Computed values

The (10-12) facet of Ta4Fe3 [P6/mmm] was studied in DFT (r2SCAN), where its surface energy γ equals 2.82 J m-2.
The (001) facet of Rb2BaAu4 [Immm] was studied in DFT (r2SCAN), where its surface energy γ equals 0.11 J m-2.